Simulation summary

We ran r²SCAN on trigonal Ba3SSe2 [P-3m1] and found that its directional harmonic mean hole mass ⟨1/mh*⟩⁻¹ is 0.571 mₑ, its Voigt–Reuss–Hill shear modulus is 23.82 GPa, its Young's modulus (Voigt–Reuss–Hill average) is 59.81 GPa, its elastic stiffness constant C11 is 70.63 GPa and its elastic stiffness constant C12 is 22.47 GPa.

When Ba2SrMg2P4 [C2/m] is calculated with r2SCAN+rVV10, the directional harmonic mean hole mass ⟨1/mh*⟩⁻¹ is 0.435 mₑ.